Computed values

With r2SCAN meta-GGA, we obtain for a nearest-neighbor O_N–H_i pair in c-BN (charge 0, atom: B with 1 H at 1.11 Å and 3 N at 1.54 Å, 1.1 Å from the defect) a net Bader charge on B in the ground state of 2.11 e and a defect-induced change in the Bader charge on boron of -0.08 e.
Calculations on RhCl on the (111) surface of rhodium with rev-vdW-DF2 yield a shortest bond between an Rh atom of the adsorbate and an Rh atom of the surface of 2.43 angstrom, a d_min(Cl–Rh), adsorbate Cl to surface Rh of 2.42 angstrom and a Rh-Cl bond length of the adsorbed species of 2.35 angstrom.
With r²SCAN+rVV10//rev-vdW-DF2, we obtain for the reaction AlH3Cl* → AlH3* + Cl* on Ir(111) (remark: the same calculation in rev-vdW-DF2 missed its lab check; a bond is so stretched that an adsorbate may be little more than its pieces; the barrier may be far too high, as the path may not begin at the reactant's lowest pose) an activation barrier relative to the adsorbed reactant of 1.46 eV.
Calculations on InGaZnO4 (space group R3m) doped with 3.1×10²¹ cm⁻³ Ta on 25% of the In sites (crystal with Ga and Zn in separate layers, periodic array of neutral dopants, at the undoped r2SCAN lattice, no spin-orbit coupling) with HSE06 on r²SCAN geometries (remark: not checked against measurements; one dopant per cell can't show mixed charge states) yield a free electrons per dopant of 1.
Calculations on Si_V in VSi2 (space group #180) with r²SCAN + dilute-defect thermodynamics (remark: not checked against measurements) yield an effective defect formation energy in the stoichiometric compound at low temperature of 3.46 eV.
With BEEF-vdW on rescaled rev-vdW-DF2 geometries, we obtain for a single N-for-Ni substitution 0.7 Å under the terminating Si plane of NiSi2(111) (N relaxes off the site) (remark: the same calculation in rev-vdW-DF2 missed its lab check on pure metals; reference state: a whole plane shifted sideways, so it may depend on the slab's size) a segregation energy ΔE_seg referenced to a like site 3.8 Å beneath the surface (negative values favour this site) of -0.49 eV.
With r²SCAN-D4//PBE0-D3(BJ), we obtain for the gas-phase reaction MoOF4 + H2 → Mo(O)HF3 + HF (remark: not checked against measurements) a ΔH^‡ at 298 K for one step, referenced to isolated reactants of 157.2 kJ mol⁻¹.
Calculations on the gas-phase dissociative electron attachment e⁻ + Zn(MeCp)2 → Zn(MeCp)⁻ (rearranged) + MeCp with ωB97M-V//ωB97X-D3(BJ) (remark: not checked against measurements) yield a thermochemical reaction threshold ΔE(0 K) of 0.70 eV.
Calculations on one impact of a neutral 25 eV Ar atom on Si(100)-(2×1), with one Cl on each dimer atom (incident along the normal, aimed at a point 0.1 Å from the highest Si atom, on a line that passes 0.75 Å from Cl 1.9 Å above the top and 0.10 Å from Si at the top, slab at 0 K) with r²SCAN molecular dynamics (remark: not checked against measurements; one trajectory, not a mean) yield a reflected Ar kinetic energy of 0.42 eV, a kinetic energy of reflected argon normalised to its impact energy (E/E0) of 1.7 %, a θ_out of reflected Ar w.r.t. the surface normal of 7 ° and a scattering angle θ of reflected argon (from the direction of incidence) of 173 °.
Calculations on an isolated neutral Al–Hg atom pair (lowest electronic state found, head-on collision, by centre-of-mass energy) with scalar-relativistic ωB97M-V (remark: not checked against measurements) yield a distance of closest approach at 1000 eV of 0.572 angstrom and a distance of closest approach at 3000 eV of 0.3977 angstrom.
With ωB97M-V//ωB97X-D3(BJ), we obtain for the unimolecular decomposition of AlClBr2(g) to AlBr2(g) and Cl(g) (remark: not checked against measurements) a bond dissociation energy at 0 K of 4.94 eV.
Calculations on Ni3Si (space group Pm-3m) (averaged over orientations, single crystal with fully diffuse surfaces) with PBEsol + a Boltzmann size-effect model (remark: not checked against measurements; its bulk resistivity comes from a calculation that missed its lab check) yield an electrical resistivity as a 5 nm thin film at 295 K of 64.3 micro-ohm cm, an electrical resistivity as a 10 nm thin film at 295 K of 50.1 micro-ohm cm, an electrical resistivity as a 20 nm thin film at 295 K of 42.5 micro-ohm cm and an electrical resistivity as a 50 nm thin film at 295 K of 37.7 micro-ohm cm.
With rev-vdW-DF2//r²SCAN+rVV10, we obtain for the reaction SiMe3(OMe) → C4H11OSi* + H* (by C-H scission; SiMe3(OMe) = methoxytrimethylsilane) on bare Cu(111) (0.88 nm² cell) (remark: not checked against measurements) an energy of the adsorbed products relative to the separated reactants of 0.13 eV.
Calculations on the gas-phase reaction Al(CH3)3 + SiH3OH → Al(OSiH3)(CH3)2 + CH4 (second reactant: a molecular model of a lone silanol, in its smallest model; surface modeled: silica) with CCSD(T)//ωB97X-D3(BJ) (remark: not checked against measurements) yield a ΔHr(T = 298 K) of -173.9 kJ mol⁻¹.
Calculations on the silicon impurity atom on the (0001) facet of Ru (space group #194) (unreconstructed, with the B step (close-packed, with a triangular microfacet), on the vicinal (01-19) surface with terraces 10.5 Å wide on average, between A and B steps in turn, one Si per 8.1 Å of step, with Si as an adatom on the terrace, in an fcc hollow) with DFT (PBEsol) yield a height h above the ideal (unrelaxed) terrace of 1.76 angstrom and a minimum Si-Ru distance of 2.37 angstrom.
Calculations on gaseous Si(tBu)4 with PBE0-D3(BJ) yield a d_Si-C (central atom-ligand bond) of 1.960 angstrom, a q(Si) of the central atom, IAO of 0.97 e and an atoms-in-molecules (AIM) charge of the central Si atom of 2.67 e.